Calculated properties

mBEEF predicts that TiZr6Bi (space group P-3) has a density of states within about 0.4 eV of the Fermi level of 1.325 states/eV per atom.

hybrid DFT (HSE06) gives Mo8 Nb2 Ta1 (space group #12) (+2% biaxial strain in the (001) plane) a density of states within about 0.4 eV of the Fermi level of 0.412 states/eV per atom, an energy relative to the unstrained cell of 14.19 meV/atom and a mean in-plane stress, positive in tension of 7.232 GPa.

r2SCAN+D3(BJ)-ATM gives La4Zr3ScBi2Sb2 (space group C2) a density of states within about 0.4 eV of the Fermi level of 1.222 states/eV per atom.

DFT-PBEsol gives B1 In5 P6 (space group #12) a density of states within about 0.4 eV of the Fermi level of 0.342 states/eV per atom.